Calculated properties

DFT (r2SCAN) gives a Si vacancy near the interface of SiO2 on relaxed Si0.5Ge0.5(001) (8.9 Å into the Si0.5Ge0.5 from interface 2, at a site bonded to 2 Ge + 2 Si) (remark: one site in one model; shallow levels aren't counted) a stable charge state at the VBM of Si0.5Ge0.5 of 0.00 e and a thermodynamically stable charge state at EF = E_CBM in Si0.5Ge0.5 of -2 e.
HISS predicts that N on Ge's site with added H near the interface of pseudomorphic Si0.5Ge0.5 on Si(001) (3.1 Å into the Si0.5Ge0.5 from interface 1) (remark: one site in one model; shallow levels aren't counted; the passivant doesn't stay bonded at the defect) has a stable charge state at the VBM of Si0.5Ge0.5 of 0.00 e and a thermodynamically stable charge state at EF = E_CBM in Si0.5Ge0.5 of -1 e.